Computed values

We ran rev-vdW-DF2 on Ni(PF3)2 adsorbed on Al-terminated Ni2Al3(10-11) (remark: this method missed its lab check) and found that its formation energy w.r.t. Ni(s) + HF(g) + PH₃(g) + H₂(g) is -5.94 eV.

When an O vacancy in amorphous In2O3 (in cells of 150 atoms) (mean over 7 sites with 4 In around the O site, Fermi level at the conduction band minimum, against ½O2) is calculated with HSE06 (remark: a learned potential made the glass; not checked against measurements; some of its traps are shallow in r2SCAN, and may ionise in a larger cell), the defect formation energy, q = 0 is 3.34 eV.

When interstitial oxygen near the interface between amorphous HfO₂ and the underlying amorphous InGaZn₄O₇ (z = 1.0 Å into a-InGaZn₄O₇ (z = 0 at interface 2), nearest bonded atoms 2 O at q = +2, 2 Hf and 1 Zn at q = -2, εF = ε_VBM of a-InGaZn₄O₇, μ set by molecular O₂) is calculated with HISS (remark: one site in one model; the defect moves or rebonds away from this site; not checked against measurements), the formation energy (q = 0) is 0.63 eV.

When SiH2I adsorbed on Si-terminated NiSi2(111) precovered with 5.2 CH2CHCH2 per nm² (1.15 nm² cell) is calculated with r2SCAN+rVV10//rev-vdW-DF2 (remark: the same calculation in rev-vdW-DF2 missed its lab check on clean surfaces; the surface itself rearranges; the layer has a lower arrangement that the search missed; the search may have missed a lower arrangement of the layer), the E_form (ref. SiH₄(g), HI(g), H₂(g)) is -1.35 eV and the E_ads − E_ads(clean surface), positive if weaker is 0.34 eV.